Q: What does rev-vdW-DF2 give for RuO(Me-amd)* on Ru(0001) (Me-amd: N,N'-dimethylacetamidinate) (remark: this method missed its lab check)?
A: The E<sub>f</sub> [Ru(s)/CH<sub>4</sub>(g)/NH<sub>3</sub>(g)/H<sub>2</sub>O(g)/H<sub>2</sub>(g) references] is 3.63 eV.

Q: What does rev-vdW-DF2 give for cyclo[CCCCCH(O)CH] adsorbed on Mo(110) (remark: this method missed its lab check)?
A: The formation energy taking H<sub>2</sub>O(g), CH<sub>4</sub>(g) and H<sub>2</sub>(g) as reference states is 6.27 eV.

Task: estimate the rev-vdW-DF2 result for CH2C adsorbed on Si-terminated ZrSi2(021) (axes c < a < b) (remark: this method missed its lab check).
Answer: formation energy relative to CH<sub>4</sub>(g) and H<sub>2</sub>(g) 2.18 eV

Q: What does r2SCAN+rVV10//rev-vdW-DF2 give for atomic C on CHC-precovered Rh(111) (4.0 CHC/nm²) (supercell area of 1.01 nm²) (remark: the same calculation in rev-vdW-DF2 missed its lab check on clean surfaces; the surface itself rearranges; the layer rearranges into a lower form than its reference; the slab's lower magnetic state isn't used)?
A: The formation energy relative to CH<sub>4</sub>(g) and H<sub>2</sub>(g) is 1.81 eV and the shift in adsorption energy vs. the clean surface (positive if weaker) is 0.41 eV.

Q: What does RPBE//rev-vdW-DF2 give for surface-bound CHNH on silicon-terminated NbSi<sub>2</sub>(10-12) (remark: the same calculation in rev-vdW-DF2 missed its lab check)?
A: The formation energy taking CH<sub>4</sub>(g), NH<sub>3</sub>(g) and H<sub>2</sub>(g) as reference states is 1.68 eV.

Q: What does rev-vdW-DF2 give for TaNBr<sub>3</sub>_ad on N-term. ε-TaN(10-11) (remark: this method missed its lab check)?
A: The ΔE<sub>form</sub> (ref. Ta(s), HBr(g), NH<sub>3</sub>(g), H<sub>2</sub>(g)) is -7.50 eV.

Q: What does HISS give for a-In-Ga-Zn-O (In:Ga:Zn = 5:1:6) containing an F_i defect (site where it relaxes to a fluoride ion in the -1 charge state, F coordinated to Zn (1.99 Å) and In (2.06 Å), Fermi level at the CBM, relative to ½F<sub>2</sub>) (remark: a learned potential made the glass; not checked against measurements; one site in one model)?
A: The formation energy in charge state -1 is -3.61 eV.

Task: estimate the optB88-vdW//rev-vdW-DF2 result for the HCO adsorbate on the Hf/N-terminated HfN(100) facet (remark: the same calculation in rev-vdW-DF2 missed its lab check; the program warned about an electronic state).
Answer: formation energy taking CH<sub>4</sub>(g), H<sub>2</sub>O(g) and H<sub>2</sub>(g) as reference states 0.68 eV

Q: What does r2SCAN+rVV10//rev-vdW-DF2 give for TiHNF adsorbed on N/Ti-terminated TiN(100) (remark: the same calculation in rev-vdW-DF2 missed its lab check)?
A: The ΔE<sub>form</sub> (ref. Ti(s), HF(g), NH<sub>3</sub>(g), H<sub>2</sub>(g)) is -2.93 eV.

Q: What does DFT-HSE06 give for a molecule of O<sub>2</sub> occupying an interstice of a low-density amorphous InGaZnO<sub>4</sub> network (mass density 5.24 g/cm³) (site beside a cavity, triplet O<sub>2</sub> when q = 0, no metal–O bond at either end, n-type limit with E<sub>F</sub> at the CBM, vs. O<sub>2</sub> gas) (remark: a learned potential made the glass; not checked against measurements, and a related check on crystals missed; without dispersion; one site in one model)?
A: The formation energy in charge state 0 is 0.05 eV.

Task: estimate the DFT-HSE06 result for V_Si near the fully strained Si<sub>0.75</sub>Ge<sub>0.25</sub>/Si(001) heterointerface (0.7 Å into the Si from interface 1, at a site bonded to 4 Si, Fermi level at the VBM of Si0.75Ge0.25, against Si) (remark: one site in one model; not checked against measurements).
Answer: defect formation energy in charge state -2 5.13 eV

Q: What does HISS give for an O vacancy near the interfaces of Hf<sub>0.5</sub>Zr<sub>0.5</sub>O<sub>2</sub> over SiO<sub>2</sub> on Si(001) (4.7 Å into the amorphous Hf0.5Zr0.5O2 from interface 3, the second interface of SiO2 with Hf0.5Zr0.5O2, at a site bonded to 2 Hf + 1 Zr, Fermi level at the VBM of Si, against O2 molecules) (remark: one site in one model; not checked against measurements)?
A: The defect formation energy in charge state 0 is 6.75 eV.